Computed values

When a surface Zr atom (bonded to 5 O; 0.9 Å below the surface's top heavy atom; one of 4 alike) of bare monoclinic ZrO2(001) is calculated with HSE06 ΔSCF on r2SCAN+rVV10 geometries (remark: its lab check passed, but had no case like this; the surface is metastable, as it has a lower form; its calibration, in a metal, may not carry over; less sure for a transition metal in a compound), the Zr 3d5/2 CEBE (vs. vacuum, calibrated to one measured line) is 187.25 eV.